{"compound": "Ru(CH2CHCHCH2)(CO)3* → Ru(CH2CHCHCH2)(CO)2* + CO* on Ru(0001)", "method": "harmonic transition-state theory on rev-vdW-DF2", "remark": "this method missed its lab check on barriers", "log10 k_fwd (s⁻¹) at 200 °C": 6.7, "log10 k_fwd (s⁻¹) at 300 °C": 8.0, "log10 k_fwd (s⁻¹) at 400 °C": 8.9, "log10 of the reverse rate constant in s⁻¹ at 300 °C, per site at unit coverages": 8.2, "log10 of the reaction probability per incident gas molecule at 300 °C": 0.0}
{"compound": "subsurface interstitial O under the Ni-terminated δ-Ni2Si(100) surface", "system": "axes b < a < c, the most weakly bound atom of an adsorbed layer of 5.7 O atoms/nm² (3 per cell), with the others left on the surface, most stable site up to 2.15 Å deep", "method": "RPBE on rescaled rev-vdW-DF2 geometries", "remark": "the same calculation in rev-vdW-DF2 missed its lab check on pure metals; reference state: metastable, as a structure with a displaced host atom lies lower", "ΔE relative to on-surface O [eV]": 1.43}
{"compound": "non-crystalline In–Ga–Zn oxide with [In]:[Ga]:[Zn] = 3:1:1", "system": "O atom (of a hydroxyl; neighbours Zn at 1.97 Å (which has 4 O), In at 2.20 Å (6 O); H at 0.988 Å; 0.99 Å from the defect) at interstitial H (charge +1; as a hydroxyl; nearest metals Zn at 2.4 Å, In at 2.6 Å, Ga at 2.7 Å, In at 3.1 Å and In at 3.1 Å)", "method": "HSE06 on r2SCAN geometries", "remark": "such values missed their lab check; a learned potential made the glass", "¹⁷O quadrupolar coupling constant C_Q [MHz]": -4.89, "η (EFG)": 0.62}
{"compound": "gas-phase reaction CH3NCHC(CH2)OH → CH2CCHNCH2 + H2O", "method": "ωB97M-V//PBE0-D3(BJ)", "remark": "not checked against measurements", "ΔH_r(T = 298 K) [kJ/mol]": 150.1}